## monoclinic Y3Bi5Se12 [Pm]
r²SCAN results
average volume per atom: 30 Å^3/atom

## hexagonal CaMgN2 [P63/mmc]
r²SCAN results
net magnetization: 0.0 μB/atom

## orthorhombic KAuCO3 [Cmmm]
HSE06+D3 results
calculated energy gap: 1.7 eV

## Co4NiRh [P-6]
r²SCAN results
net magnetization: 1.5 μB/atom